{"formula": "Ca2YAg", "sg": "P4mm", "case": "(110) surface, 5.2 Å film", "xc": "r2SCAN+SOC", "remark": "doubtful: it includes the strain energy of another functional's geometry", "surface formation energy [J m⁻²]": 0.65}